Within r2SCAN with spin–orbit coupling + Boltzmann transport with a constant mean free path, Hg in P6/mmm (r2SCAN structure) (remark: not checked against measurements; the lattice has imaginary phonons at 295 K in one or more functionals) is found to have an orbital magnetoresistance with the field perpendicular to the current (three-axis average, field × mean free path = 100 T nm) of 1.1 %, an orbital magnetoresistance with the field perpendicular to the current (three-axis average, field × mean free path = 1000 T nm) of 45 %, an orbital Δρ/ρ (B ∥ I, three-axis average, Bℓ = 100 T nm) of 0.20 % and an orbital Δρ/ρ (B ∥ I, three-axis average, Bℓ = 1000 T nm) of 5.5 %.
Within PBEsol + Boltzmann transport with a constant mean free path, YRhSn in No. 189 (r2SCAN-relaxed structure) (remark: not checked against measurements) is found to have an orbital magnetoresistance with the field perpendicular to the current (three-axis average, field × mean free path = 100 T nm) of 1.3 %, an orbital magnetoresistance with the field perpendicular to the current (three-axis average, field × mean free path = 1000 T nm) of 32 %, an orbital Δρ/ρ (B ∥ I, three-axis average, Bℓ = 100 T nm) of 0.56 % and an orbital Δρ/ρ (B ∥ I, three-axis average, Bℓ = 1000 T nm) of 11 %.
Within r2SCAN + Boltzmann transport with a constant mean free path, Ni3Ti-type HfPd3 (r2SCAN-relaxed structure) (remark: not checked against measurements) is found to have an orbital magnetoresistance with the field perpendicular to the current (three-axis average, field × mean free path = 100 T nm) of 0.81 %, an orbital magnetoresistance with the field perpendicular to the current (three-axis average, field × mean free path = 1000 T nm) of 37 %, an orbital Δρ/ρ (B ∥ I, three-axis average, Bℓ = 100 T nm) of 0.13 % and an orbital Δρ/ρ (B ∥ I, three-axis average, Bℓ = 1000 T nm) of 3.3 %.
Within HSE06 + Boltzmann transport with a constant mean free path, TiP-type HfAs (r2SCAN-relaxed structure) (remark: not checked against measurements) is found to have an orbital magnetoresistance with the field perpendicular to the current (three-axis average, field × mean free path = 100 T nm) of 4.9 %, an orbital magnetoresistance with the field perpendicular to the current (three-axis average, field × mean free path = 1000 T nm) of 130 %, an orbital Δρ/ρ (B ∥ I, three-axis average, Bℓ = 100 T nm) of 2.8 % and an orbital Δρ/ρ (B ∥ I, three-axis average, Bℓ = 1000 T nm) of 41 %.
Within r2SCAN with spin–orbit coupling + Boltzmann transport with a constant mean free path, SrIrP in No. 198 (r2SCAN-relaxed structure) (remark: not checked against measurements) is found to have an orbital magnetoresistance with the field perpendicular to the current (three-axis average, field × mean free path = 100 T nm) of 1.1 %, an orbital magnetoresistance with the field perpendicular to the current (three-axis average, field × mean free path = 1000 T nm) of 44 %, an orbital Δρ/ρ (B ∥ I, three-axis average, Bℓ = 100 T nm) of 0.33 % and an orbital Δρ/ρ (B ∥ I, three-axis average, Bℓ = 1000 T nm) of 6.9 %.
Within LAK + Boltzmann transport with a constant mean free path, ZrTi2H4 in Fd-3m (r2SCAN structure) (remark: not checked against measurements; its Fermi surface is small, so slight doping could change this greatly) is found to have an orbital magnetoresistance with the field perpendicular to the current (three-axis average, field × mean free path = 100 T nm) of 17 %, an orbital magnetoresistance with the field perpendicular to the current (three-axis average, field × mean free path = 1000 T nm) of 410 %, an orbital Δρ/ρ (B ∥ I, three-axis average, Bℓ = 100 T nm) of 7.5 % and an orbital Δρ/ρ (B ∥ I, three-axis average, Bℓ = 1000 T nm) of 60 %.
Within HSE06 + Boltzmann transport with a constant mean free path, CaPdSn in No. 62 (structure optimized with r2SCAN, axes chosen so that c > a > b) (remark: not checked against measurements) is found to have an orbital magnetoresistance with the field perpendicular to the current (three-axis average, field × mean free path = 100 T nm) of 1.6 %, an orbital magnetoresistance with the field perpendicular to the current (three-axis average, field × mean free path = 1000 T nm) of 36 %, an orbital Δρ/ρ (B ∥ I, three-axis average, Bℓ = 100 T nm) of 0.63 % and an orbital Δρ/ρ (B ∥ I, three-axis average, Bℓ = 1000 T nm) of 13 %.
Ni3In2S2 shandite (r2SCAN-relaxed structure) was studied in r2SCAN + Boltzmann transport with a constant mean free path (remark: not checked against measurements), where its orbital magnetoresistance with the field perpendicular to the current (three-axis average, field × mean free path = 100 T nm) equals 2.8 %, its orbital magnetoresistance with the field perpendicular to the current (three-axis average, field × mean free path = 1000 T nm) equals 60 %, its orbital Δρ/ρ (B ∥ I, three-axis average, Bℓ = 100 T nm) equals 2.5 % and its orbital Δρ/ρ (B ∥ I, three-axis average, Bℓ = 1000 T nm) equals 41 %.
Within HSE06 + Boltzmann transport with a constant mean free path, C15 ZrMo2 in No. 227 (r2SCAN-relaxed structure) (remark: not checked against measurements) is found to have an orbital magnetoresistance with the field perpendicular to the current (three-axis average, field × mean free path = 100 T nm) of 0.54 %, an orbital magnetoresistance with the field perpendicular to the current (three-axis average, field × mean free path = 1000 T nm) of 24 %, an orbital Δρ/ρ (B ∥ I, three-axis average, Bℓ = 100 T nm) of 0.12 % and an orbital Δρ/ρ (B ∥ I, three-axis average, Bℓ = 1000 T nm) of 4.2 %.
Within PBEsol + Boltzmann transport with a constant mean free path, NiPd2Te2 in Ibam (r2SCAN structure, axes c < a < b) (remark: not checked against measurements) is found to have an orbital magnetoresistance with the field perpendicular to the current (three-axis average, field × mean free path = 100 T nm) of 4.4 %, an orbital magnetoresistance with the field perpendicular to the current (three-axis average, field × mean free path = 1000 T nm) of 77 %, an orbital Δρ/ρ (B ∥ I, three-axis average, Bℓ = 100 T nm) of 1.8 % and an orbital Δρ/ρ (B ∥ I, three-axis average, Bℓ = 1000 T nm) of 28 %.
Within LAK + Boltzmann transport with a constant mean free path, LaRhGe3 in No. 107 (r2SCAN-relaxed structure) (remark: not checked against measurements) is found to have an orbital magnetoresistance with the field perpendicular to the current (three-axis average, field × mean free path = 100 T nm) of 1.1 %, an orbital magnetoresistance with the field perpendicular to the current (three-axis average, field × mean free path = 1000 T nm) of 33 %, an orbital Δρ/ρ (B ∥ I, three-axis average, Bℓ = 100 T nm) of 0.56 % and an orbital Δρ/ρ (B ∥ I, three-axis average, Bℓ = 1000 T nm) of 12 %.
Within r2SCAN + Boltzmann transport with a constant mean free path, PdIn in No. 221 (r2SCAN-relaxed structure) (remark: not checked against measurements) is found to have an orbital magnetoresistance with the field perpendicular to the current (three-axis average, field × mean free path = 100 T nm) of 0.52 %, an orbital magnetoresistance with the field perpendicular to the current (three-axis average, field × mean free path = 1000 T nm) of 15 %, an orbital Δρ/ρ (B ∥ I, three-axis average, Bℓ = 100 T nm) of 0.14 % and an orbital Δρ/ρ (B ∥ I, three-axis average, Bℓ = 1000 T nm) of 6.1 %.
Within HSE06 + Boltzmann transport with a constant mean free path, orthorhombic ruthenium diboride (r2SCAN-optimized geometry with lattice parameters a < c < b) (remark: not checked against measurements) is found to have an orbital magnetoresistance with the field perpendicular to the current (three-axis average, field × mean free path = 100 T nm) of 0.42 %, an orbital magnetoresistance with the field perpendicular to the current (three-axis average, field × mean free path = 1000 T nm) of 22 %, an orbital Δρ/ρ (B ∥ I, three-axis average, Bℓ = 100 T nm) of 0.066 % and an orbital Δρ/ρ (B ∥ I, three-axis average, Bℓ = 1000 T nm) of 2.1 %.
Within r2SCAN with spin–orbit coupling + Boltzmann transport with a constant mean free path, NbRhSi in No. 62 (structure optimized with r2SCAN, axes chosen so that c > a > b) (remark: not checked against measurements) is found to have an orbital magnetoresistance with the field perpendicular to the current (three-axis average, field × mean free path = 100 T nm) of 2.7 %, an orbital magnetoresistance with the field perpendicular to the current (three-axis average, field × mean free path = 1000 T nm) of 99 %, an orbital Δρ/ρ (B ∥ I, three-axis average, Bℓ = 100 T nm) of 1.1 % and an orbital Δρ/ρ (B ∥ I, three-axis average, Bℓ = 1000 T nm) of 24 %.
TaIr in No. 51 (r2SCAN-relaxed structure, b < c < a) was studied in LAK + Boltzmann transport with a constant mean free path (remark: not checked against measurements), where its orbital magnetoresistance with the field perpendicular to the current (three-axis average, field × mean free path = 100 T nm) equals 2.3 %, its orbital magnetoresistance with the field perpendicular to the current (three-axis average, field × mean free path = 1000 T nm) equals 40 %, its orbital Δρ/ρ (B ∥ I, three-axis average, Bℓ = 100 T nm) equals 0.41 % and its orbital Δρ/ρ (B ∥ I, three-axis average, Bℓ = 1000 T nm) equals 7.0 %.
Within r2SCAN + Boltzmann transport with a constant mean free path, LaNi2Sn2 in No. 139 (r2SCAN-relaxed structure) (remark: not checked against measurements) is found to have an orbital magnetoresistance with the field perpendicular to the current (three-axis average, field × mean free path = 100 T nm) of 0.99 %, an orbital magnetoresistance with the field perpendicular to the current (three-axis average, field × mean free path = 1000 T nm) of 21 %, an orbital Δρ/ρ (B ∥ I, three-axis average, Bℓ = 100 T nm) of 0.37 % and an orbital Δρ/ρ (B ∥ I, three-axis average, Bℓ = 1000 T nm) of 8.3 %.
Within r2SCAN + Boltzmann transport with a constant mean free path, La2Zn5Pb in No. 63 (r2SCAN-optimized geometry with lattice parameters a < c < b) (remark: not checked against measurements) is found to have an orbital magnetoresistance with the field perpendicular to the current (three-axis average, field × mean free path = 100 T nm) of 2.7 %, an orbital magnetoresistance with the field perpendicular to the current (three-axis average, field × mean free path = 1000 T nm) of 71 %, an orbital Δρ/ρ (B ∥ I, three-axis average, Bℓ = 100 T nm) of 1.5 % and an orbital Δρ/ρ (B ∥ I, three-axis average, Bℓ = 1000 T nm) of 36 %.
La3Pt2 in No. 148 (r2SCAN-relaxed structure) was studied in r2SCAN + Boltzmann transport with a constant mean free path (remark: not checked against measurements), where its orbital magnetoresistance with the field perpendicular to the current (three-axis average, field × mean free path = 100 T nm) equals 6.7 %, its orbital magnetoresistance with the field perpendicular to the current (three-axis average, field × mean free path = 1000 T nm) equals 130 %, its orbital Δρ/ρ (B ∥ I, three-axis average, Bℓ = 100 T nm) equals 4.0 % and its orbital Δρ/ρ (B ∥ I, three-axis average, Bℓ = 1000 T nm) equals 62 %.
Within r2SCAN + Boltzmann transport with a constant mean free path, orthorhombic tungsten phosphide (structure optimized with r2SCAN, axes chosen so that c > a > b) (remark: not checked against measurements) is found to have an orbital magnetoresistance with the field perpendicular to the current (three-axis average, field × mean free path = 100 T nm) of 0.92 %, an orbital magnetoresistance with the field perpendicular to the current (three-axis average, field × mean free path = 1000 T nm) of 29 %, an orbital Δρ/ρ (B ∥ I, three-axis average, Bℓ = 100 T nm) of 0.49 % and an orbital Δρ/ρ (B ∥ I, three-axis average, Bℓ = 1000 T nm) of 11 %.
Li4RhH4 in No. 87 (r2SCAN-relaxed structure) was studied in r2SCAN with spin–orbit coupling + Boltzmann transport with a constant mean free path (remark: not checked against measurements), where its orbital magnetoresistance with the field perpendicular to the current (three-axis average, field × mean free path = 100 T nm) equals 0.24 %, its orbital magnetoresistance with the field perpendicular to the current (three-axis average, field × mean free path = 1000 T nm) equals 11 %, its orbital Δρ/ρ (B ∥ I, three-axis average, Bℓ = 100 T nm) equals 0.13 % and its orbital Δρ/ρ (B ∥ I, three-axis average, Bℓ = 1000 T nm) equals 6.1 %.
Within LAK + Boltzmann transport with a constant mean free path, ZrCo3B2 in No. 191 (r2SCAN-relaxed structure) (remark: not checked against measurements; the lattice has imaginary phonons at 295 K in one or more functionals) is found to have an orbital magnetoresistance with the field perpendicular to the current (three-axis average, field × mean free path = 100 T nm) of 1.9 %, an orbital magnetoresistance with the field perpendicular to the current (three-axis average, field × mean free path = 1000 T nm) of 43 %, an orbital Δρ/ρ (B ∥ I, three-axis average, Bℓ = 100 T nm) of 1.1 % and an orbital Δρ/ρ (B ∥ I, three-axis average, Bℓ = 1000 T nm) of 20 %.
Ca3Ag2Al7 in No. 166 (r2SCAN-relaxed structure) was studied in LAK + Boltzmann transport with a constant mean free path (remark: not checked against measurements), where its orbital magnetoresistance with the field perpendicular to the current (three-axis average, field × mean free path = 100 T nm) equals 2.9 %, its orbital magnetoresistance with the field perpendicular to the current (three-axis average, field × mean free path = 1000 T nm) equals 62 %, its orbital Δρ/ρ (B ∥ I, three-axis average, Bℓ = 100 T nm) equals 1.2 % and its orbital Δρ/ρ (B ∥ I, three-axis average, Bℓ = 1000 T nm) equals 20 %.
Within PBEsol + Boltzmann transport with a constant mean free path, trigonal barium disilicide in No. 164 (r2SCAN-relaxed structure) (remark: not checked against measurements) is found to have an orbital magnetoresistance with the field perpendicular to the current (three-axis average, field × mean free path = 100 T nm) of 1.7 %, an orbital magnetoresistance with the field perpendicular to the current (three-axis average, field × mean free path = 1000 T nm) of 50 %, an orbital Δρ/ρ (B ∥ I, three-axis average, Bℓ = 100 T nm) of 1.3 % and an orbital Δρ/ρ (B ∥ I, three-axis average, Bℓ = 1000 T nm) of 31 %.
Pt2Sn3 in No. 194 (r2SCAN-relaxed structure) was studied in r2SCAN + Boltzmann transport with a constant mean free path (remark: not checked against measurements), where its orbital magnetoresistance with the field perpendicular to the current (three-axis average, field × mean free path = 100 T nm) equals 1.5 %, its orbital magnetoresistance with the field perpendicular to the current (three-axis average, field × mean free path = 1000 T nm) equals 40 %, its orbital Δρ/ρ (B ∥ I, three-axis average, Bℓ = 100 T nm) equals 0.65 % and its orbital Δρ/ρ (B ∥ I, three-axis average, Bℓ = 1000 T nm) equals 9.6 %.
Within r2SCAN + Boltzmann transport with a constant mean free path, LuCd2 in No. 191 (r2SCAN-relaxed structure) (remark: not checked against measurements; the lattice has imaginary phonons at 295 K in one or more functionals) is found to have an orbital magnetoresistance with the field perpendicular to the current (three-axis average, field × mean free path = 100 T nm) of 0.80 %, an orbital magnetoresistance with the field perpendicular to the current (three-axis average, field × mean free path = 1000 T nm) of 22 %, an orbital Δρ/ρ (B ∥ I, three-axis average, Bℓ = 100 T nm) of 0.31 % and an orbital Δρ/ρ (B ∥ I, three-axis average, Bℓ = 1000 T nm) of 8.8 %.
NbSn2 in No. 70 (relaxed using the r2SCAN functional, a the shortest axis and c the longest) was studied in HSE06 + Boltzmann transport with a constant mean free path (remark: not checked against measurements), where its orbital magnetoresistance with the field perpendicular to the current (three-axis average, field × mean free path = 100 T nm) equals 4.5 %, its orbital magnetoresistance with the field perpendicular to the current (three-axis average, field × mean free path = 1000 T nm) equals 95 %, its orbital Δρ/ρ (B ∥ I, three-axis average, Bℓ = 100 T nm) equals 1.7 % and its orbital Δρ/ρ (B ∥ I, three-axis average, Bℓ = 1000 T nm) equals 25 %.
NbRu in No. 123 (r2SCAN-relaxed structure) was studied in LAK + Boltzmann transport with a constant mean free path (remark: not checked against measurements; the lattice has imaginary phonons at 295 K in one or more functionals), where its orbital magnetoresistance with the field perpendicular to the current (three-axis average, field × mean free path = 100 T nm) equals 0.39 %, its orbital magnetoresistance with the field perpendicular to the current (three-axis average, field × mean free path = 1000 T nm) equals 18 %, its orbital Δρ/ρ (B ∥ I, three-axis average, Bℓ = 100 T nm) equals 0.20 % and its orbital Δρ/ρ (B ∥ I, three-axis average, Bℓ = 1000 T nm) equals 7.2 %.
Within r2SCAN + Boltzmann transport with a constant mean free path, Heusler Ni2ZrIn in No. 225 (r2SCAN-relaxed structure) (remark: not checked against measurements) is found to have an orbital magnetoresistance with the field perpendicular to the current (three-axis average, field × mean free path = 100 T nm) of 1.5 %, an orbital magnetoresistance with the field perpendicular to the current (three-axis average, field × mean free path = 1000 T nm) of 43 %, an orbital Δρ/ρ (B ∥ I, three-axis average, Bℓ = 100 T nm) of 1.1 % and an orbital Δρ/ρ (B ∥ I, three-axis average, Bℓ = 1000 T nm) of 17 %.
Within r2SCAN + Boltzmann transport with a constant mean free path, La4As3 in I-43d (r2SCAN structure) (remark: not checked against measurements; without dispersion, so weakly bound layers or chains may lie too far apart) is found to have an orbital magnetoresistance with the field perpendicular to the current (three-axis average, field × mean free path = 100 T nm) of 2.5 %, an orbital magnetoresistance with the field perpendicular to the current (three-axis average, field × mean free path = 1000 T nm) of 69 %, an orbital Δρ/ρ (B ∥ I, three-axis average, Bℓ = 100 T nm) of 1.5 % and an orbital Δρ/ρ (B ∥ I, three-axis average, Bℓ = 1000 T nm) of 15 %.
strontium triarsenide (SrAs3) in No. 12 (r2SCAN-relaxed structure, c < b < a) was studied in HSE06 + Boltzmann transport with a constant mean free path (remark: not checked against measurements; without dispersion, so weakly bound layers or chains may lie too far apart; its Fermi surface is small, so slight doping could change this greatly; this method found a gap on its coarse mesh, which may be false), where its orbital magnetoresistance with the field perpendicular to the current (three-axis average, field × mean free path = 100 T nm) equals 15 %, its orbital magnetoresistance with the field perpendicular to the current (three-axis average, field × mean free path = 1000 T nm) equals 510 %, its orbital Δρ/ρ (B ∥ I, three-axis average, Bℓ = 100 T nm) equals 4.7 % and its orbital Δρ/ρ (B ∥ I, three-axis average, Bℓ = 1000 T nm) equals 21 %.
CaCu5-type LaCu5 (r2SCAN-relaxed structure) was studied in r2SCAN with spin–orbit coupling + Boltzmann transport with a constant mean free path (remark: not checked against measurements), where its orbital magnetoresistance with the field perpendicular to the current (three-axis average, field × mean free path = 100 T nm) equals 2.1 %, its orbital magnetoresistance with the field perpendicular to the current (three-axis average, field × mean free path = 1000 T nm) equals 52 %, its orbital Δρ/ρ (B ∥ I, three-axis average, Bℓ = 100 T nm) equals 0.88 % and its orbital Δρ/ρ (B ∥ I, three-axis average, Bℓ = 1000 T nm) equals 16 %.
Within LAK + Boltzmann transport with a constant mean free path, La2Ni2Zn in No. 71 (relaxed using the r2SCAN functional, a the shortest axis and c the longest) (remark: not checked against measurements) is found to have an orbital magnetoresistance with the field perpendicular to the current (three-axis average, field × mean free path = 100 T nm) of 2.2 %, an orbital magnetoresistance with the field perpendicular to the current (three-axis average, field × mean free path = 1000 T nm) of 61 %, an orbital Δρ/ρ (B ∥ I, three-axis average, Bℓ = 100 T nm) of 0.83 % and an orbital Δρ/ρ (B ∥ I, three-axis average, Bℓ = 1000 T nm) of 21 %.